First-principles data

## SrPd2Sb2 in P4/nmm
r²SCAN results
magnetic moment: 0.00 μ_B/atom

## BaPd2S4 in P21/m
r2SCANh results
magnetic moment: 0.00 μ_B/atom

## stannite CdAg2GeSe4
r²SCAN results
magnetic moment: 0.00 μ_B/atom

## Na2Zr(OH)6 in R3
r2SCAN+rVV10 results
magnetic moment: 0.00 μ_B/atom

## BiSc(PO4)2 in I-4m2
HSE results
magnetic moment: 0.00 μ_B/atom

## ordered ZnTe0.25S0.75 in P-43m, No. 215
HSE results
magnetic moment: 0.00 μ_B/atom

## GaPd2Ca2 in C2/c, No. 15
r²SCAN results
magnetic moment: 0.00 μ_B/atom

## BiSbTe3 in Pnma, No. 62
r²SCAN results
magnetic moment: 0.00 μ_B/atom

## Cd2HgSe3 in Imm2, No. 44
r2SCAN+rVV10 results
magnetic moment: 0.00 μ_B/atom

## RuY3 in Pnma, No. 62
r²SCAN results
magnetic moment: 0.00 μ_B/atom

## Pt2ScSi in Cmcm, No. 63
optB86b-vdW results
magnetic moment: 0.00 μ_B/atom

## PdY2Se in R-3m, No. 166
r2SCAN+rVV10 results
magnetic moment: 0.00 μ_B/atom